Q: What does r2SCAN+rVV10 give for K3Tl2PaSe6 (space group C2/m, no. 12)?
A: The average Bader charge of K is 0.80 e, the average Bader charge of Tl is 0.67 e, the average Bader charge of Pa is 2.17 e and the average Bader charge of Se is -0.98 e.